Crystal & Method & Remark & Solute segregation energy from the preferred site in bulk molybdenum (negative for binding) [eV] \\
\hline
H diffusion along the Σ19 (116)[1-10] symmetric tilt grain boundary in bcc Mo & DFT (PBEsol) & the same calculation in r2SCAN missed its lab check & -0.98 \\